Compound; Space group; Case; Method; Result
monoclinic hafnium dioxide; P2₁/c; pair made of an interstitial nitrogen atom and zirconium replacing hafnium (Nᵢ–Zr_Hf), charge +1, C1 symmetry, local vibrational mode: the only one; DFT-r2SCAN; "share of the mode's kinetic energy (on the defect's N) 0.50; share of the mode's kinetic energy (on an O 1.46 Å from the defect's N) 0.33; share of the mode's kinetic energy (on an O 1.51 Å from the defect's N) 0.12"
zinc-blende gallium monoarsenide; F4̄3m; pair made of an interstitial hydrogen atom and an interstitial hydrogen atom (Hᵢ–Hᵢ), charge 0, Cs but nearly D2d symmetry, local vibrational mode: the 2nd highest of 4, mainly a rattling of the whole H2 molecule; DFT-r2SCAN; "share of the mode's kinetic energy (on one of the defect's two H) 0.54; share of the mode's kinetic energy (on the other of the defect's two H) 0.45; angle of the motion from a ⟨100⟩ direction (for one of the defect's two H) 21 degrees"
c-elemental silicon; -; pair made of an interstitial nitrogen atom and substitutional carbon (Nᵢ–C_Si), charge 0, C1 symmetry, local vibrational mode: the highest of 5; DFT-r2SCAN; "share of the mode's kinetic energy (on the defect's N) 0.74; share of the mode's kinetic energy (on a Si 1.73 Å from the defect's N) 0.20; share of the mode's kinetic energy (on a Si 1.78 Å from the defect's N) 0.04; angle of the motion from a ⟨111⟩ direction (for the defect's N) 19 degrees"
ordered Hf₀.₅Zr₀.₅O₂; Pc; pair made of an interstitial hydrogen atom and lanthanum replacing hafnium (Hᵢ–La_Hf), polar orthorhombic phase, Hf and Zr in alternate (001) planes, charge 0, C1 symmetry, local vibrational mode: the 2nd highest of 2, a bend or wag of H across its bond to O; DFT-r2SCAN; "share of the mode's kinetic energy (on the defect's H) 0.91; share of the mode's kinetic energy (on an O 0.97 Å from the defect's H) 0.04"
4H-carborundum; -; pair made of a native carbon interstitial and scandium replacing silicon (Cᵢ–Sc_Si), 4H polytype, charge +1, Cs symmetry, local vibrational mode: the only one, mainly a stretch of C-C; DFT-r2SCAN; "share of the mode's kinetic energy (on a C 1.26 Å from the defect's C) 0.51; share of the mode's kinetic energy (on the defect's C) 0.49; angle of the motion from the c axis (for the defect's C) 72 degrees"
α-quartz silicon(IV) oxide; -; pair made of phosphorus replacing silicon and fluorine replacing oxygen (PSi–FO), charge 0, C1 symmetry, local vibrational mode: the 2nd highest of 3, mainly a stretch of Si-F, in a phonon gap; DFT-r2SCAN; "share of the mode's kinetic energy (on the defect's F) 0.43; share of the mode's kinetic energy (on a Si 1.57 Å from the defect's F) 0.38; share of the mode's kinetic energy (on an O 1.63 Å from the defect's P) 0.05; share of the mode's kinetic energy (on an O 1.64 Å from the defect's P) 0.03; angle of the motion from the c axis (for the defect's F) 45 degrees"
InGaZnO4; P2/m; Mg on Zn's site next to Si on Ga's site, Ga and Zn ordered in rows, charge +1, C1 symmetry, local vibrational mode: the 3rd highest of 4, mostly of atoms other than the defect's Si; DFT-r2SCAN; "share of the mode's kinetic energy (on an O 1.68 Å from the defect's Si) 0.61; share of the mode's kinetic energy (on an O 1.66 Å from the defect's Si, the higher in share of 2 such) 0.11; share of the mode's kinetic energy (on an O 1.66 Å from the defect's Si, the lower in share of 2 such) 0.10; share of the mode's kinetic energy (on the defect's Si) 0.09; share of the mode's kinetic energy (on an O 1.63 Å from the defect's Si) 0.05"
wurtzite gallium mononitride; P6₃mc; pair made of an interstitial hydrogen atom and silicon replacing gallium (Hᵢ–Si_Ga), charge 0, Cs symmetry, local vibrational mode: the 10th highest of 11, in a phonon gap; DFT-r2SCAN; "share of the mode's kinetic energy (on an N 1.82 Å from the defect's Si, the 3rd highest in share of 3 such) 0.03; angle of the motion from the c axis (for the defect's Si) 87 degrees"
HfSiO4; I41/amd; P on Si's site next to interstitial H, charge 0, Cs symmetry, local vibrational mode: the 4th highest of 6, mostly of atoms other than the defect's H and P, in a phonon gap; DFT-r2SCAN; "share of the mode's kinetic energy (on an O 1.63 Å from the defect's P) 0.34; share of the mode's kinetic energy (on an O 1.67 Å from the defect's P) 0.14; share of the mode's kinetic energy (on a nearby O, the higher in share of 2 such) 0.12; share of the mode's kinetic energy (on the defect's P) 0.08; share of the mode's kinetic energy (on a nearby O, the lower in share of 2 such) 0.08; share of the mode's kinetic energy (on a nearby Si) 0.06"
alpha-Al2O3; R-3c; interstitial H next to interstitial H, charge +2, C1 symmetry, local vibrational mode: the 2nd highest of 6, mainly a stretch of O-H; DFT-r2SCAN; "share of the mode's kinetic energy (on one of the defect's two H) 0.93; share of the mode's kinetic energy (on an O 0.99 Å from the defect's H) 0.06; angle of the motion from the c axis (for one of the defect's two H) 38 degrees"
β-trisilicon tetranitride; -; pair made of an interstitial hydrogen atom and carbon replacing silicon (Hᵢ–C_Si), charge +1, C1 symmetry, local vibrational mode: the 5th highest of 5, mostly of atoms other than the defect's H and C, in a phonon gap; DFT-r2SCAN; "share of the mode's kinetic energy (on an N 1.00 Å from the defect's H) 0.33; share of the mode's kinetic energy (on a nearby Si, the higher in share of 2 such) 0.19; share of the mode's kinetic energy (on a nearby Si, the lower in share of 2 such) 0.14; share of the mode's kinetic energy (on the defect's H) 0.09"
cubic diamond (carbon); -; pair made of a native carbon interstitial and substitutional silicon (Cᵢ–Si_C), charge -2, Cs symmetry, local vibrational mode: the 2nd highest of 2; DFT-r2SCAN; "share of the mode's kinetic energy (on the defect's C) 0.60; share of the mode's kinetic energy (on a C 1.38 Å from the defect's C, the higher in share of 2 such) 0.22; share of the mode's kinetic energy (on a C 1.38 Å from the defect's C, the lower in share of 2 such) 0.14; share of the mode's kinetic energy (on a C 1.32 Å from the defect's C) 0.02; angle of the motion from a ⟨111⟩ direction (for the defect's C) 12 degrees"
beta-gallia; -; pair made of magnesium replacing gallium and carbon replacing oxygen (MgGa–CO), charge +2, at a 6-fold site of Ga and a 3-fold site of O, C1 symmetry, local vibrational mode: the 2nd highest of 2, mainly a stretch of O-C; DFT-r2SCAN; "share of the mode's kinetic energy (on the defect's C) 0.66; share of the mode's kinetic energy (on an O 1.41 Å from the defect's C) 0.25; share of the mode's kinetic energy (on an O 1.38 Å from the defect's C) 0.05"